Computed values

C2 Fe2 Sc1 in #70 by r²SCAN → electric field gradient Vzz at Sc -4.93 ×10²¹ V/m², scandium electric field gradient (EFG) asymmetry parameter 0.03, absolute value of eQV_zz/h at the scandium nucleus 26.2 MHz, position of the highest-frequency peak in the scandium NQR spectrum 5.61 MHz, electric field gradient Vzz at Fe 2.59 ×10²¹ V/m², iron electric field gradient (EFG) asymmetry parameter 0.39
BiCu3O2(SeO3)2I in Pmmn by r²SCAN+rVV10 → V/N 15.0 Å³ per atom
ordered CaPtIn₀.₅Ga₁.₅ in #8 by r²SCAN → width of the hyperbolic frequency range 0.00 eV, avg. Im ε_inter for λ from 800 to 2500 nm 27
Ag1 Ca3 Sn1 in #63, Sn-119 Moessbauer spectrometry by r²SCAN → δ(Sn) relative to CaSnO₃ or SnO₂ 1.98 mm/s, QS(Sn) -0.40 mm/s, electric field gradient Vzz at Sn 4.77 ×10²¹ V/m², tin electric field gradient (EFG) asymmetry parameter 0.19
Y6Cu2C in P21/c by r²SCAN → Y 4d contribution to N(EF) in states per eV per Y atom 1.21, Cu 3d contribution to N(EF) in states per eV per Cu atom 0.097, C 2p contribution to N(EF) in states per eV per C atom 0.21
C₁₆H₂₂O₂ in #2 by r²SCAN+rVV10 → rate of change of the band gap with pressure -152 meV/GPa, computed band gap volume deformation potential 1.56 eV, computed direct band gap deformation potential ∂Eg,dir/∂ln V 1.50 eV, bulk modulus (K) 10.3 GPa
ordered Ge₀.₀₆₂₅Si₀.₉₃₇₅ in #2 by r²SCAN → formation energy per atom 0.00 eV per atom
Ag5Ga in C2/m by r²SCAN → real part of the dielectric constant at a wavelength of 633 nm -18, imaginary part of the dielectric function at 633 nm 8.8